Formula & Space group & Theory & Density [g/cm³] & Energy above competing phases [meV/atom] & Cohesive energy [eV/atom] \\
\hline
ZnGa$_{2}$P$_{3}$H$_{3}$Se & No. 36 & DFT (r2SCAN) & 3.57 & 47 & 3.03 \\
K4Po3 & R-3m & r2SCAN+rVV10 & 4.07 & 33 & 2.52 \\